[binary-encounter-Bethe (BEB) theory on G0W0 levels//ωB97X-D3(BJ)] gaseous TiOF2, name: difluorooxotitanium (remark: not checked against measurements): electron-impact TICS at 200 eV = 6.55 Å², electron-impact TICS at 500 eV = 4.29 Å², electron-impact TICS at 1000 eV = 2.72 Å²
[binary-encounter-Bethe (BEB) theory on G0W0 levels//ωB97X-D3(BJ)] gaseous ZrF4(OH2), name: aquatetrafluorozirconium (remark: not checked against measurements): electron-impact TICS at 200 eV = 9.95 Å², electron-impact TICS at 500 eV = 6.53 Å², electron-impact TICS at 1000 eV = 4.14 Å²
[binary-encounter-Bethe (BEB) theory on G0W0 levels//ωB97X-D3(BJ)] gaseous 2-C4F6, name: hexafluoro-2-butyne (remark: not checked against measurements): electron-impact TICS at 200 eV = 11.6 Å², electron-impact TICS at 500 eV = 7.67 Å², electron-impact TICS at 1000 eV = 4.88 Å²
[binary-encounter-Bethe (BEB) theory on G0W0 levels//ωB97X-D3(BJ)] gaseous SiEtF3, name: ethyltrifluorosilane (remark: not checked against measurements): electron-impact TICS at 200 eV = 9.49 Å², electron-impact TICS at 500 eV = 5.96 Å², electron-impact TICS at 1000 eV = 3.72 Å²